{"compound": "BaPdP", "space_group": "P-6m2", "system": "(11-20) surface, 10.4 Å film", "method": "PBEsol", "surface energy [J/m²]": 0.9}
{"compound": "Ir2Pt", "space_group": "P-3m1", "system": "(0001) face, 13.4 Å film", "method": "OFR2", "surface energy [J/m²]": 2.8}
{"compound": "Ta2SnO6", "space_group": "C2/m", "system": "(010) face, 7.7 Å film", "method": "MACE-MPA-0 (machine-learned potential)", "surface energy [J/m²]": 0.5}
{"compound": "La2GeS5", "space_group": "Pbam", "system": "(100) face, 7.7 Å film", "method": "HSE12", "remark": "doubtful: it includes the strain energy of another functional's geometry", "surface energy [J/m²]": 0.4}
{"compound": "TiMnPtAl", "space_group": "F-43m", "system": "(110) face, 4.2 Å film", "method": "PBEsol+SOC", "remark": "doubtful: it includes the strain energy of another functional's geometry", "surface energy [J/m²]": 2.2}
{"compound": "V6Ga2C", "space_group": "I4/mmm", "system": "(101) surface, 8.8 Å film", "method": "SevenNet-l3i5 (machine-learned potential)", "surface energy [J/m²]": 2.0}
{"compound": "SrIn2I4", "space_group": "C2/m", "system": "(001) face, 16.4 Å film", "method": "r2SCAN-L", "remark": "doubtful: it includes the strain energy of another functional's geometry", "surface energy [J/m²]": 0.0}
{"compound": "ZrTa2Al4", "space_group": "I4/mmm", "system": "(101) face, 8.4 Å film", "method": "r2SCAN+SOC", "surface energy [J/m²]": 2.1}
{"compound": "VSn", "space_group": "I4/mmm", "system": "(001) face, 14.8 Å film", "method": "BLYP", "remark": "doubtful: it includes the strain energy of another functional's geometry", "surface energy [J/m²]": 0.3}
{"compound": "La8CuSn2", "space_group": "P-1", "system": "(010) face, 6.4 Å film", "method": "HSE06", "remark": "doubtful: it includes the strain energy of another functional's geometry", "surface energy [J/m²]": 0.8}
{"compound": "CsTlTe", "space_group": "P3m1", "system": "(11-20) face, 12.4 Å film", "method": "HSE06", "surface energy [J/m²]": 0.1}
{"compound": "tetragonal cesium strontium chloride", "system": "(100) face, 3.9 Å film", "method": "PET-OMAD-S (machine-learned potential)", "surface energy [J/m²]": 0.2}